formula	symmetry	theory	threshold energy for direct absorption of 1 per micrometer [eV]	calculated absorption onset relative to the band gap [eV]	threshold energy for direct absorption of 10 per micrometer [eV]	direct-transition absorption coefficient α(589 nm) [per μm]	ideal solar conversion efficiency of a 0.5 micron thick PV cell without phonon-assisted absorption [%]
Na2Co(CO3)2	P-1	r2SCAN+U shifted to the HSE06 gap	4.99	0.27	6.60	0.00	0.0
ScTa(PO4)2(SO4)	Cc	r2SCAN shifted to the HSE06 gap	5.21	0.28	5.36	0.00	0.0